Computed values

crystal & symmetry & case & theory & remark & result \\
\hline
V_O in a-InGaZnO$_4$ & - & mean over samples, Fermi level at the conduction band minimum, against ½O2 & HSE06 & a learned potential made the glass; not checked against measurements & formation energy at the most stable site in charge state +2 2.11 eV; formation energy at the most stable site in charge state 0 2.51 eV \\
CH$_3$CH(CH$_3$)OH(ads) → CH$_3$C(CH$_3$)OH(ads) + H(ads) on the Ir(111) surface & - & - & harmonic transition-state theory on optB88-vdW//rev-vdW-DF2 & the same calculation in rev-vdW-DF2 missed its lab check on barriers & 200 °C forward rate constant, log10(k/s⁻¹) 5.9; 300 °C forward rate constant, log10(k/s⁻¹) 7.3; 400 °C forward rate constant, log10(k/s⁻¹) 8.3; log₁₀(k_−1/s⁻¹), reverse step, per site with θ = 1 for each reacting adsorbate, T = 300 °C 6.3; log₁₀ of the surface reaction probability per collision from the gas phase at 300 °C -1.8 \\
GaN (wurtzite), Mg content 16.7% and Ti content 16.7% of cation sites & - & stress-free, one quasi-random Ga32Mg8Ti8N48 cell, single domain & LDA & not checked against measurements & piezoelectric constant e$_{33}$ 1.23 C/m2; piezoelectric constant e$_{31}$ -0.48 C/m2; piezoelectric constant e$_{15}$ -0.26 C/m2; piezoelectric stress constant e$_{31}$,f of a clamped thin film -0.97 C/m2 \\
densified form of amorphous SiO$_2$ & - & one H2 molecule, at one cell's bottleneck, in a ring of 10 Si and 10 O atoms, centred 1.84 Å from the nearest atom of the undisturbed glass, closest contact H to O 2.16 Å & PBE0-D3(BJ) on r2SCAN+rVV10 geometries & not checked against measurements; the glass is a bond-switching model & permeation energy barrier ΔE$_{perm}$ (top of the easiest pathway through the glass, with the free gas as zero) 0.68 eV; migration barrier from the lowest-energy site to the highest saddle point on the most favorable path through the glass 0.79 eV \\
amorphous GaZnO_x (Ga/Zn = 1/1) & - & Ga atom (bonded to 4 O; 2.42 Å from the defect) at interstitial H (charge -1; as a hydroxyl; nearest metals Ga at 2.2 Å, Ga at 2.4 Å, Zn at 2.4 Å, Zn at 2.6 Å and Zn at 2.7 Å) & HSE06 on r2SCAN geometries & such values missed their lab check; a learned potential made the glass; metals trap two of the electrons, and in HSE06 such forms are almost never as stable as charge +1; includes a lasting rearrangement of the glass & C_Q (e²qQ/h) of ⁷¹Ga 18.8 MHz \\
tetragonal BaMg$_4$Si$_3$ & P4/mmm, tetragonal & r2SCAN structure & r2SCAN + Boltzmann transport with a constant mean free path & this method missed its lab check & ordinary R$_H$ at 295 K (H ∥ a, low-field limit, negative if electron-like) 109 ×10⁻¹⁰ m³/C; ordinary Hall resistivity per unit field ρ$_H$/B at 295 K for weak B along c (negative for electron-like conduction) -26.1 ×10⁻¹⁰ m³/C; directional mean of the ordinary Hall coefficient for ω$_{cτ}$ ≪ 1 at 295 K (R$_H$ < 0 for electrons) 63.8 ×10⁻¹⁰ m³/C \\
gas-phase dissociative electron attachment e⁻ + MoO2Cl(OiPr) → MoO2Cl⁻ + OiPr & - & - & B2GP-PLYP-D3(BJ)//ωB97X-D3(BJ) & not checked against measurements; a ground state's spin is unsure & 0 K thermochemical threshold energy 2.25 eV \\
bare RuAl(110) & - & surface Ru atom (bonded to 6 Al and 4 Ru, and to C and Si of the adsorbate; 0.3 Å above the adsorbate-free surface's top heavy atom) beside reacted SiMe3(NHSiMe3) (split into C5H16NSi2 (on Ru) and CH3 (on Ru)), coverage 1.00 per nm² & RPBE ΔSCF on r2SCAN+rVV10 geometries & its lab check passed, but had no case like this; other products may be lower & binding energy offset of the ruthenium 3d5/2 photoemission peak from the substrate's own peak 0.38 eV \\
amorphous In-Ga-Zn oxide (In:Ga:Zn = 4:2:3) & - & O atom (bonded to 2 In and 1 Ga; 2.70 Å from the defect) at an O vacancy (charge 0; the missing O was bonded to 2 In and 1 Ga; nearest metals Ga at 1.6 Å, In at 1.8 Å, In at 1.9 Å, In at 3.1 Å and Ga at 3.3 Å) & HSE06 on r2SCAN geometries & such values missed their lab check; a learned potential made the glass & electric quadrupole coupling constant C_Q of the O-17 nucleus 4.64 MHz \\
hydroxylated monoclinic ZrO$_2$($\bar{1}$11) facet bearing 4.5 bridging OH groups per square nanometer & - & HfCl4 adsorbed on a full inhibitor layer of (dimethylamino)trimethylsilane (bound by SiMe3(NMe2) + H* → SiC3H9* + C2H7N; 3.0 per nm²), less one molecule per cell,, 1.33 nm² cell & rev-vdW-DF2//r2SCAN+rVV10 & not checked against measurements; includes a rearrangement of the surface & adsorption energy for molecular (undissociated) adsorption, negative if favorable -1.73 eV \\
hydroxyl-covered monoclinic HfO$_2$($\bar{1}$11) with OH densities of 2.3 nm⁻² (terminal) and 2.3 nm⁻² (bridging) & - & surface O atom (bonded to Hf, and to Hf of the adsorbate; 0.1 Å above the adsorbate-free surface's top heavy atom) beside the adsorbed product of the step O-H* + O-HfCl3* → (O)2HfCl2* + HCl (earlier: HfCl4 binds at O-H and loses Cl as HCl), coverage 0.76 per nm² & HSE06 ΔSCF on r2SCAN+rVV10 geometries & its lab check passed, but had no case like this; the product may have lower forms & binding energy E$_b$ of the oxygen 1s level with respect to the vacuum level of the surface without adsorbates (calibrated to one measured line) 535.09 eV; binding energy offset of the oxygen 1s photoemission peak from the substrate's own peak -0.11 eV \\
In$_2$O$_3$(111) (bixbyite, initially clean) + 4.5 H(ads) per nm² & - & 1.78 nm² cell & r2SCAN+rVV10 & a rebuilt layer, which a real surface needn't reach; electrons probably enter the slab's conduction band, so it's sensitive to the cell and method & mean QTAIM (Bader) atomic charge in the starting surface, surface In subsequently bonded to 1 added H 1.89 e; avg. Bader partial charge, surface In carrying 1 added H, after modification 1.72 e; mean In–O back-bond length before modification, for back bonds that stay intact, surface In bonded to 1 of the added H 2.147 Å; ⟨d(In–O)⟩ of the intact back bonds after modification for surface In bonded to 1 of the added H atoms 2.250 Å \\